Simulation summary

We ran MACE-MPA-0 (machine-learned potential) on a neutral vacant gallium site (3-fold site) in trigonal Sr2Au3Ga6 in P31m (33-atom supercell, referenced to the pure elements) and found that its energy of formation is 1.01 eV.

When a neutral vacant indium site (site 1 of 5) in monoclinic In5AlAs6 in C2 (36-atom supercell, referenced to the pure elements) is calculated with GGA-PBEsol, the energy of formation is 3.28 eV.

We ran r2SCAN meta-GGA on a neutral vacant iridium site (site 2 of 3) in orthorhombic Mo2Ir5Pt in Amm2 (32-atom supercell, referenced to the pure elements) and found that its energy of formation is 1.92 eV.

When neutral zirconium on the copper site in trigonal Zr3CuAl3Si2 in P31m (54-atom supercell, referenced to the pure elements) is calculated with MACE-MPA-0 (machine-learned potential), the energy of formation is 2.29 eV.

We ran PET-OMat-S (machine-learned potential) on a neutral Au vacancy (site 2 of 6) in Au12AgIn3 in Amm2 (32-atom cell, from the pure elements) and found that its energy of formation is 0.31 eV.

When a neutral vacant lanthanum site in tetragonal MgLaPtGe2 in I-4m2 (25-atom supercell, referenced to the pure elements) is calculated with HSE06 hybrid DFT (remark: doubtful: it includes the strain energy of another functional's geometry), the energy of formation is 4.80 eV.

We ran GGA-PBEsol on the neutral lithium interstitial in rhombohedral Ca2AgO6I in R3 (30-atom supercell, referenced to the pure elements) and found that its energy of formation is -1.66 eV.

We ran r2SCAN meta-GGA on a neutral H interstitial in ScZnIn2 in Cmcm (32-atom cell, from the pure elements) and found that its energy of formation is 0.43 eV.

We ran DFT-LDA on a neutral native copper interstitial in trigonal CoCu3In6 in P3m1 (30-atom supercell, referenced to the pure elements) (remark: doubtful: it includes the strain energy of another functional's geometry) and found that its energy of formation is 0.72 eV.

We ran GGA-PBEsol on a neutral Li vacancy in K2LiSb in Cmcm (32-atom cell, from the pure elements) (remark: doubtful) and found that its energy of formation is 1.43 eV.

We ran GGA-PBEsol on a neutral Ge vacancy (next to 5 Ge, 2 Nb and 3 Ti) in Ti3NbGe5Si3 in P2 (36-atom cell, from the pure elements) and found that its energy of formation is 1.93 eV.

We ran DFT-LDA on neutral carbon on the germanium site in rhombohedral GeSi3C in R-3m (40-atom supercell, referenced to the pure elements) (remark: doubtful: it includes the strain energy of another functional's geometry) and found that its energy of formation is 4.43 eV.